Ba2 Bi1 Sb2 (space group Immm), (001)-oriented surface, 10.0 Å thick layer / GGA-PBEsol / surface energy γ 0.71 J m⁻²
Ir1 Rh1 (space group Pmmm), (110)-oriented surface, 8.9 Å thick layer / MS2 (remark: doubtful: it includes the strain energy of another functional's geometry) / surface energy γ 2.69 J m⁻²
Pt2Mo-type VNi$_{2}$ (space group Immm), (100)-oriented surface, 5.0 Å thick layer / GGA-PBEsol / surface energy γ 3.02 J m⁻²
Hg1 S1 Se1 Zn1 (space group R3m), (11-20)-oriented surface, 4.1 Å thick layer / GGA-PBEsol / surface energy γ 0.26 J m⁻²
w-AlN, (10-10)-oriented surface, 8.1 Å thick layer / PBEsol+D3(BJ) (remark: doubtful: it includes the strain energy of another functional's geometry) / surface energy γ 2.93 J m⁻²
TaGeC2 (space group P63mc), (10-10) surface, 8.4 Å film / GGA-PBE (remark: doubtful: it includes the strain energy of another functional's geometry) / surface energy γ 1.51 J m⁻²
N2 Ta1 Zr1 (space group P-6m2), (11-20)-oriented surface, 6.1 Å thick layer / PET-OMAD-S (machine-learned potential) / surface energy γ 2.55 J m⁻²
IrO2 (space group P42/mnm), (001) surface, 4.8 Å film / PET-OMat-S (machine-learned potential) / surface energy γ 2.45 J m⁻²
Nb (space group Im-3m), (110) surface, 4.7 Å film / r2SCAN meta-GGA (remark: doubtful: it includes the strain energy of another functional's geometry) / surface energy γ 2.22 J m⁻² [measured: Nb (Im-3m): mean surface energy = 2.1 J/m² (high temperature, near melting point)]
Hf1 N1 Ti1 (space group Cmmm), (010)-oriented surface, 15.0 Å thick layer / GGA-PBE (remark: doubtful: it includes the strain energy of another functional's geometry) / surface energy γ 2.64 J m⁻²
Al4 As3 P1 (space group Cm), (010)-oriented surface, 4.0 Å thick layer / PET-OMat-S+D3(BJ) (machine-learned potential) / surface energy γ 0.82 J m⁻²
cubic AlSb, (110)-oriented surface, 6.5 Å thick layer / TPSS (remark: doubtful: it includes the strain energy of another functional's geometry) / surface energy γ 0.58 J m⁻²